Calculated properties

Crystal, Symmetry, Method, Remark, CBM effective mass [m_0]
SrZrO3, Cm, vdW-DF2, -, 1.47
GaAl4P5, Cm, r2SCAN, doubtful, 0.33